First-principles data

MgTi3O6 (magnesium titanium oxide) (R-3)
functional: SevenNet-l3i5 (machine-learned potential)
shear modulus (Hill average): 56.78 GPa
Young's modulus (Hill average): 147.9 GPa
elastic constant C11: 266.1 GPa
elastic constant C12: 115.8 GPa
elastic constant C13: 68.33 GPa
elastic constant C33: 151.3 GPa